Simulation summary

PBEsol predicts that neutral antisite Co on the La sublattice (CoLa) in CoRh2LaB in P4/mmm (30-atom host supercell) has an average outward relaxation of the first-neighbor shell around the defect of -0.191 Å and a maximum change in position of a host atom of 0.238 Å.
r²SCAN gives a neutral Al vacancy (VAl) in AlPd5Pt2 in Pbam (32-atom host supercell) an average outward relaxation of the first-neighbor shell around the defect of -0.010 Å and a maximum change in position of a host atom of 0.102 Å.